Calculated properties

- PbSi3C4 in P3m1, no. 156: GGA-PBE frequency of the lowest Γ-point optical mode (negative values denote imaginary frequencies) 90.56 cm^-1
- SnSbBr in P3m1, no. 156: LDA frequency of the lowest Γ-point optical mode (negative values denote imaginary frequencies) 48.27 cm^-1
- Si5Ge3 in P-43m, no. 215, at p = 2 GPa: Tersoff (force field) frequency of the lowest Γ-point optical mode (negative values denote imaginary frequencies) 178.8 cm^-1
- kalsilite (KAlSiO4) in P63: GGA-PBEsol frequency of the lowest Γ-point optical mode (negative values denote imaginary frequencies) 56.75 cm^-1, average ε_∞ 2.478, long-wavelength index of refraction (isotropic average) 1.574, birefringence (n_e − n_o) -0.004; vs lab value: refractive index 1.54 (kalsilite, at 589 nm, single listed value), size of the birefringence 0.005 (kalsilite, at 589 nm)
- RbLuSe2 in R-3m, no. 166: GGA-PBE frequency of the lowest Γ-point optical mode (negative values denote imaginary frequencies) 63.09 cm^-1
- rock-salt PbSe, +2% (111) biaxial strain: GGA-PBE frequency of the lowest Γ-point optical mode (negative values denote imaginary frequencies) -29.21 cm^-1
- HfZr3O8 in Pmm2, no. 25, -0.8% (100) biaxial strain: PET-MAD-S 1.6+D3(BJ) (machine-learned potential) frequency of the lowest Γ-point optical mode (negative values denote imaginary frequencies) 70.70 cm^-1
- LaSc2AlO6 in Pmn21: MACE-MPA-0 (machine-learned potential) frequency of the lowest Γ-point optical mode (negative values denote imaginary frequencies) -59.07 cm^-1
- orthorhombic PbCl2, (010)-plane biaxial strain: +3.6%, cell clamped out of plane: GGA-PBEsol frequency of the lowest Γ-point optical mode (negative values denote imaginary frequencies) 14.98 cm^-1, average ε_∞ 4.815, long-wavelength index of refraction (isotropic average) 2.194; vs lab value: unstrained PbCl2 (Pnma): electronic permittivity 4.5 (square of refractive index); unstrained PbCl2 (cotunnite, Pnma): refractive index 2.2 (at 589 nm)
- ScInN2 in P4/mmm, no. 123, uniaxially strained by -0.5% along [001]: PET-MAD-S 1.6 (machine-learned potential) frequency of the lowest Γ-point optical mode (negative values denote imaginary frequencies) 169.4 cm^-1
- rock-salt InN in Fm-3m, no. 225, uniaxially strained by +1.6% along [001]: MACE-MPA-0 (machine-learned potential) frequency of the lowest Γ-point optical mode (negative values denote imaginary frequencies) 130.8 cm^-1
- rock-salt AgCl in Fm-3m, -3% biaxial strain in the (110) plane: GGA-PBE frequency of the lowest Γ-point optical mode (negative values denote imaginary frequencies) 71.43 cm^-1, average ε_∞ 4.997, long-wavelength index of refraction (isotropic average) 2.236; vs lab value: unstrained AgCl (Fm-3m): refractive index 2.002 (at 3000 nm); unstrained AgCl (NaCl type, Fm-3m): electronic permittivity 4 (infrared reflectivity oscillator fit)
- CuGaS2 in P4/mmm, no. 123, uniaxially strained by -2.4% along [001]: PBE+D3(BJ) frequency of the lowest Γ-point optical mode (negative values denote imaginary frequencies) 54.25 cm^-1
- Ga4P2AsSb in Pmm2, no. 25: SevenNet-l3i5 (machine-learned potential) frequency of the lowest Γ-point optical mode (negative values denote imaginary frequencies) 60.34 cm^-1
- t-Te, -2% (0001) biaxial strain: r²SCAN+D4 frequency of the lowest Γ-point optical mode (negative values denote imaginary frequencies) 87.08 cm^-1
- SiGe in Imm2, no. 44: PET-OMAD-S (machine-learned potential) frequency of the lowest Γ-point optical mode (negative values denote imaginary frequencies) 93.93 cm^-1